Calculated properties

Compound & Space group & System & Theory & Remark & Result & measured \\
\hline
Zr3Ti3CoSe2 & P31m & - & PBEsol & - & near-Fermi-level density of states (DOS, window half-width ≈ 0.4 eV) 0.832 states/eV per atom & - \\
Ru6Al5P & Immm & - & HSE12s & - & near-Fermi-level density of states (DOS, window half-width ≈ 0.4 eV) 0.390 states/eV per atom & - \\
Au5Ag5Sn2 & C2/m & - & HSE12s & - & near-Fermi-level density of states (DOS, window half-width ≈ 0.4 eV) 0.237 states/eV per atom & - \\
MgYAu2 & P4/mmm & - & OFR2 & - & calculated E_gap 0.00 eV & - \\
MnPd3Ga2(110) slab & P4/mmm & thickness t = 4.4 Å & PBEsol & - & work function φ 4.66 eV & - \\
Nb4O5(001) slab & P42/nmc & thickness t = 9.6 Å & SG4 & doubtful: it includes the strain energy of another functional's geometry & surface energy γ 2.12 J/m2 & - \\
cadmium silicon phosphide chalcopyrite & - & substitutional Ge on the Si site, 1/8 substitution & DD-r2SCANH & - & calculated largest spacing between adjacent energy levels near the Fermi level 2.090 eV; calculated energy of the lowest unoccupied state relative to the highest occupied state 2.090 eV & undoped CdSiP2 (I-42d): band gap = 2.2 eV \\
CoSeBr & C2/m & freestanding sheet, 2 monolayers & r2SCAN+rVV10 & - & electron affinity χ 4.70 eV & - \\
Hf2ZrTiSe8 & C2/m & freestanding sheet, 1 ML & HSE12s & - & calculated direct band gap 0.871 eV & - \\
CaNbRh2(110) slab & P4/mmm & thickness t = 8.9 Å & PBEsol & - & near-Fermi-level density of states (DOS, window half-width ≈ 0.2 eV) 0.824 states/eV per atom & - \\
Cr3Rh4 & I4/mmm & - & HSE06 & - & near-Fermi-level density of states (DOS, window half-width ≈ 0.2 eV) 0.661 states/eV per atom & - \\
Sc4InC2S & P-6m2 & substitutional Zn on the In site, 1/4 substitution & r2SCAN & - & substitutional energy 1.13 eV & - \\
HfTa2VC3 & R3m & neutral Hf antisite on the vanadium site, 28-site supercell, all Δμ = 0 relative to the elemental phases & PET-OMat-S (machine-learned potential) & - & formation enthalpy -0.40 eV & - \\
Ru3Cu8 & C2/m & substitutional Co on the Ru site (next to 11 Cu and 1 Ru), 1/9 substitution & r2SCAN & - & substitutional energy -0.77 eV & - \\
molybdenum sesquioxide(10-11) slab & R-3c & thickness t = 9.7 Å & r2SCAN & - & near-Fermi-level density of states (DOS, window half-width ≈ 0.2 eV) 0.331 states/eV per atom & - \\
BiGaO3(001) slab & Pnma & thickness t = 10.8 Å & HSE06 & doubtful: the cells may differ in a second way, such as a distortion that only some of them made, so their differences needn't come from the stated change & surface energy γ 0.31 J/m2 & - \\
Pt9Pd2Au & P4/mmm & neutral Pd antisite on the Pt site (site 2 of 4), 24-site supercell, all Δμ = 0 relative to the elemental phases & PBEsol & - & formation enthalpy -0.05 eV & - \\
TiV2Mn(100) slab & Immm & thickness t = 5.8 Å & SevenNet-0 (machine-learned potential) & - & surface energy γ 2.62 J/m2 & - \\
Na2CdPbO4 & P2/m & neutral Na monovacancy (site 1 of 2), supercell size: 32 atoms & LC-ωPBE & - & calculated energy of the lowest unoccupied state relative to the highest occupied state 4.222 eV; net spin magnetic moment per cell 1 μB; highest spin magnetic moment among all atomic sites 0.229 μB & - \\
SrMg2AuGa & I4mm & neutral Ga monovacancy, supercell size: 25 atoms & r2SCAN & - & average outward breathing displacement of the defect's nearest neighbours 0.065 angstrom; maximum displacement of a host atom from its unrelaxed position 0.116 angstrom & - \\
WRu3Al2 & P4/mmm & - & TASK & - & near-Fermi-level density of states (DOS, window half-width ≈ 0.2 eV) 0.472 states/eV per atom & - \\
In4Al3AsSb6 & P1 & neutral As-on-In antisite (site 3 of 4), 28-atom cell, from the pure elements & BEEF-vdW & doubtful: it includes the strain energy of another functional's geometry & formation enthalpy 1.17 eV & - \\
TaNb3Ru4 & P4/mmm & - & PET-OMAD-S (machine-learned potential) & without LO-TO splitting & ω_max(Γ) 235 cm-1 & - \\
VMnNi14 & P4/mmm & neutral Mn antisite on the Ni site (site 2 of 5), supercell size: 32 atoms & r2SCAN & doubtful & average outward breathing displacement of the defect's nearest neighbours 0.028 angstrom; maximum displacement of a host atom from its unrelaxed position 0.037 angstrom & - \\